| formula | case | method | remark | result |
|---|---|---|---|---|
| bare (100) face of TiN | Si atom (in C4H13N2Si; bonded to H and 2 N, and to Ti of the surface) of the adsorbed product of the step SiH(NMe2)3 → SiH(NMe2)2* + NMe2*, coverage = 0.86/nm2 | r2SCAN ΔSCF on r2SCAN+rVV10 geometries | not checked against measurements; the program warned about the relaxation's electronic state; the product may have lower forms | initial-state part of the Si 2p3/2 shift (relative to Si bonded to H and 3 N in gaseous SiH(NMe2)3, after adding the adsorbate-free surface's work function) -0.82 eV |
| α-cristobalite SiO2(101) surface with 4.9 single silanol groups per nm² | Si atom (in C8H24GeO2SbSi2; bonded to 3 C and Sb; one of 2 alike) of the adsorbed product of the step O-Ge(OMe)3* + Sb(SiMe3)3 → O-Ge(OMe)2(Sb(SiMe3)2)* + SiMe3(OMe) (earlier: Ge(OMe)4 binds at O-H and loses OMe as MeOH), coverage = 0.61/nm2 | r2SCAN ΔSCF on r2SCAN+rVV10 geometries | not checked against measurements; the product may have lower forms | initial-state part of the Si 2p3/2 shift (relative to Si bonded to 3 C and Sb in gaseous Sb(SiMe3)3) 1.02 eV |